r²SCAN predicts that LaPd4In2 [I4/mmm] has a phonon-limited resistivity at 300 K along the most conductive direction (r2SCAN, with any spin-orbit correction) of 15.03 μΩ·cm.

r²SCAN predicts that Ru5Si3 [Pbam] has a phonon-limited resistivity at 300 K along the most conductive direction (r2SCAN, with any spin-orbit correction) of 47.12 μΩ·cm.

r²SCAN gives Nb<sub>2</sub>B<sub>3</sub> [#63] a phonon-limited resistivity at 300 K along the most conductive direction (r2SCAN, with any spin-orbit correction) of 9.11 μΩ·cm.

r²SCAN gives Zr<sub>3</sub>N [#182] (spin-orbit: if heavy) a phonon-limited resistivity at 300 K along the most conductive direction (r2SCAN, with any spin-orbit correction) of 44.06 μΩ·cm, a resistivity anisotropy ρ<sub>max</sub>/ρ<sub>min</sub> (r2SCAN, with any spin-orbit correction) of 1.48, an electrical resistivity due to phonon scattering at 77 K in the Ziman approximation, using r2SCAN with any correction for spin-orbit interaction of 8.47 μΩ·cm, a d ln ρ<sub>e</sub>-ph/dT at T = 300 K (r2SCAN, SOC-corrected where applicable) of 0.374 % per K, a τ<sub>Drude</sub> (300 K, r2SCAN, SOC-corrected where applicable) of 17.6 fs and a ħω_p (r2SCAN, incl. any SOC correction) of 2.22 eV.